At the optB88-vdW level, UPd₄Sn (space group F4̄3m) shows a magnetic moment per atom of 0.34 μB per atom. According to revPBE0, orthorhombic SrAu$_{2}$GeO$_{4}$ (space group I222, orthorhombic) has a calculated minimum direct band gap of 2.961 eV and a median ħω of optical transitions of 7.793 eV.